PBEsol predicts that BaCe4O6 in Cmcm has a crystal density of 7.57 g/cm3, an energy above the lowest-energy combination of other phases of 46 meV/atom and a DOS at the Fermi level of 0.96 per eV per atom.